Calculated properties

We ran r2SCAN+rVV10 on Ge (P43212) (-0.5% biaxial strain in the (001) plane) and found that its conduction-band effective mass is 0.11 m_e. When unstrained Ge (Fd-3m) is measured, the electron mass is 1.64 m_e (heavy electrons (larger of two masses)). We ran rev-vdW-DF2 on AsF4 (P1) and found that its conduction-band effective mass is 1.58 m_e. We ran HSE06 on trigonal InSiO3 (No. 162) and found that its conduction-band effective mass is 0.35 m_e. We ran PBEsol on tetragonal WO3 (No. 113) (+4.5% shear, axes [110] and [001]) and found that its conduction-band effective mass is 0.33 m_e. Measurements on unstrained WO3 (P21/c) find an electron mass of 0.9 m_e (298 K, approximate value).